* the transition state of the gas-phase protolysis MoOCl4 + CH3CH2OH → MoO(CH3CH2O)Cl3 + HCl, singlet path: ωB97X-D3(BJ) breaking Mo–Cl bond length 2.79 Å, MBO of the breaking Mo–Cl bond 0.49, breaking H–O bond length 1.25 Å, MBO of the breaking H–O bond 0.36, length of the developing molybdenum–oxygen bond 2.00 Å, Mo–O Mayer bond order (forming bond) 0.67
* insertion reaction MoO2Cl2 + SiHCl → MoO2(SiHCl2)Cl in the gas phase: ωB97X-D3(BJ) bond length r(Mo–Cl) (reactant 1, reacting bond) 2.24 Å, Mayer bond order of the first reactant's reacting molybdenum–chlorine bond 1.00, Mo partial charge in the first reactant (Hirshfeld scheme) 0.89 e
* the reactant complex of the gas-phase insertion Mo((CH3)3CN)2Cl2 + SiF2 → Mo((CH3)3CN)2(SiClF2)Cl, singlet: ωB97X-D3(BJ) d(Mo–Cl) for the bond broken by the reaction 2.43 Å, Mo–Cl Mayer BO (bond cleaved in the reaction) 0.69, r(Mo–Si) for the bond made in the reaction 3.39 Å, Mayer bond order of the Mo–Si bond formed in the reaction 0.06, r(Si–Cl) for the bond made in the reaction 2.47 Å, Mayer bond order of the Si–Cl bond formed in the reaction 0.48
* gas-phase formation of MoCl2I3 and HCl from MoCl3I2 and HI by protonolysis: ωB97X-D3(BJ) bond length r(Mo–Cl) (reactant 1, reacting bond) 2.27 Å, Mayer bond order of the first reactant's reacting molybdenum–chlorine bond 1.16, Mo partial charge in the first reactant (Hirshfeld scheme) 0.52 e, reacting H-I bond distance in reactant 2 1.61 Å, Mayer bond order in reactant 2 of the H–I bond involved in the reaction 0.99